DFT results

## the aqueous conversion of [Bi(NH3)(H2O)7]³⁺ (dodecahedral, singlet) to [Bi(NH3)(H2O)6]³⁺ (pentagonal bipyramidal, singlet), balanced by liquid water
PBE0-D3(BJ)/SMD//B3LYP-D4 with no outer waters results
remark: not checked against measurements
standard Gibbs energy change at 25 °C: 5.2 kJ/mol

## aqueous conversion of [BiCl2(OH)(H2O)2] (distorted square pyramidal, singlet) to [BiCl2(OH)] (trigonal pyramidal, singlet), any H2O consumed or released counted as liquid water
PBE0-D3(BJ)/SMD//B3LYP-D4 with no outer waters results
remark: not checked against measurements
standard Gibbs energy change at 25 °C: -4.9 kJ/mol

## the aqueous conversion of [VO2(H2O)4]⁺ (distorted octahedral, singlet) to [VO2(H2O)3]⁺ (trigonal bipyramidal, singlet), balanced by liquid water
r2SCAN-D4/SMD//B3LYP-D4 with no outer waters results
remark: not checked against measurements
standard Gibbs energy change at 25 °C: 6.1 kJ/mol

## aqueous conversion of [Ce(SO4)2(H2O)5] (capped square antiprismatic, singlet, ligand bound by 4 sulfuryl O) to [Ce(SO4)2(H2O)6] (capped square antiprismatic, singlet, ligand bound by 3 sulfuryl O), balanced by liquid water; ligand, in any protonation state: sulfate
ωB97M-V/SMD//B3LYP-D4 with 12 explicit outer waters and a learned potential's vibrations results
remark: not checked against measurements; unsure by about 10 kJ/mol
standard Gibbs energy change at 25 °C: 24.0 kJ/mol

## aqueous conversion of [W(OH)5(H2O)]⁻ (distorted octahedral, triplet) to [WO(OH)3]⁻ (square planar, singlet), any H2O consumed or released counted as liquid water
LC-ωPBE-D3(BJ)/SMD//B3LYP-D4 with no outer waters results
remark: not checked against measurements
standard Gibbs energy change at 25 °C: 28.3 kJ/mol

## aqueous conversion of [Fe(C3H4N2)(H2O)5]²⁺ (octahedral, quintet, ligand bound by 1 ring N, protonated at ring N) to [Fe(C3H4N2)(H2O)6]²⁺ (pentagonal bipyramidal, quintet, ligand bound by 1 ring N, protonated at ring N), balanced by liquid water; ligand, in any protonation state: imidazole
ωB97M-V/SMD//B3LYP-D4 with no outer waters results
remark: not checked against measurements
standard Gibbs energy change at 25 °C: 31.1 kJ/mol

## aqueous conversion of [Cu(C2O4)(H2O)]⁻ (T-shaped, singlet, ligand bound by 2 carboxyl O) to [Cu(C2O4)(H2O)2]⁻ (seesaw, singlet, ligand bound by 2 carboxyl O), balanced by liquid water; ligand, in any protonation state: oxalate
ωB97M-V/SMD//B3LYP-D4 with 12 explicit outer waters and a learned potential's vibrations results
remark: not checked against measurements; unsure by about 10 kJ/mol
standard Gibbs energy change at 25 °C: 6.0 kJ/mol

## aqueous conversion of [Cu(C4H5NO4)(H2O)]⁻ (T-shaped, singlet, ligand bound by 1 amine N and 1 carboxyl O) to [Cu(C4H5NO4)(H2O)2]⁻ (seesaw, singlet, ligand bound by 1 amine N and 1 carboxyl O), balanced by liquid water; ligand, in any protonation state: L-aspartate
PBE0-D3(BJ)/SMD//B3LYP-D4 with no outer waters results
remark: not checked against measurements
standard Gibbs energy change at 25 °C: 4.2 kJ/mol

## aqueous conversion of [WO2(HPO4)(H2PO4)(OH)(H2O)]²⁻ (distorted octahedral, singlet, ligand bound by 2 phosphoryl O, protonated at phosphoryl O ×3) to [WO2(HPO4)2]²⁻ (octahedral, singlet, ligand bound by 4 phosphoryl O, protonated at phosphoryl O ×2), balanced by liquid water; ligand, in any protonation state: phosphate
r2SCAN-D4/SMD//B3LYP-D4 with no outer waters results
remark: not checked against measurements
standard Gibbs energy change at 25 °C: 11.0 kJ/mol

## aqueous conversion of [CeCl2(H2O)6]²⁺ (square antiprismatic, singlet) to [CeCl2(H2O)7]²⁺ (tricapped trigonal prismatic, singlet), any H2O consumed or released counted as liquid water
ωB97M-V/SMD//B3LYP-D4 with no outer waters results
remark: not checked against measurements
standard Gibbs energy change at 25 °C: 8.7 kJ/mol

## the aqueous conversion of [La(HPO4)(H2O)7]⁺ (square antiprismatic, singlet, ligand bound by 1 phosphoryl O, protonated at phosphoryl O) to [La(HPO4)(H2O)7]⁺ (capped square antiprismatic, singlet, ligand bound by 2 phosphoryl O, protonated at phosphoryl O), ligand, in any protonation state: phosphate
ωB97M-V/SMD//B3LYP-D4 with 12 explicit outer waters and a learned potential's vibrations results
remark: not checked against measurements; unsure by about 10 kJ/mol
standard Gibbs energy change at 25 °C: 15.0 kJ/mol

## aqueous conversion of [B(C6H4O2)(OH)2]⁻ (tetrahedral, singlet, ligand bound by 2 phenolic O) to [B(C6H5O2)(OH)3]⁻ (tetrahedral, singlet, ligand bound by 1 phenolic O, protonated at phenolic O), balanced by liquid water; ligand, in any protonation state: catecholate
ωB97M-V/SMD//B3LYP-D4 with no outer waters results
remark: not checked against measurements
standard Gibbs energy change at 25 °C: 29.9 kJ/mol